{"compound": "hydroxylated anatase TiO2(001), with 4.7 terminal OH per nm²", "system": "surface O atom (bonded to 2 Ti, and to Mo of the adsorbate; 0.9 Å below the adsorbate-free surface's top heavy atom) beside intact adsorbed MoO2Cl2, coverage 0.78 per nm²", "method": "r2SCAN+rVV10", "remark": "the real surface's full reconstruction is left out", "shortest O-Ti bond distance [Å]": 2.01, "longest O–Ti bond length [Å]": 2.07, "d(O–Mo_ads) [Å]": 1.93}